DFT results

* amorphous Si30B8O72 (borosilicate glass, 4 B : 15 Si), one HF molecule, at one cell's bottleneck, in a ring of 8 Si and 8 O atoms, centred 2.22 Å from the nearest atom of the undisturbed glass, closest contact H to O 1.70 Å: rev-vdW-DF2 on r2SCAN+rVV10 geometries (remark: not checked against measurements; the glass is a bond-switching model) E_TS − E_gas for permeation (TS: highest point of the easiest path through the glass, gas: free-gas reference state) 0.14 eV, energy barrier for diffusion along the easiest path through the glass (highest point minus lowest-energy site) 0.65 eV